Calculated properties

According to PBE, an isolated sheet of Sb₂SeTe₂ (remark: doubtful) has an electron affinity of 4.22 eV. Measurements on GaN (P63mc) find an ionisation energy of 7.5 eV (p-type; sum of electron affinity and band gap). At the PBE level, the (110) surface of zinc-blende GaN (F-43m) (4.8 Å film) shows an ionization potential of 5.56 eV.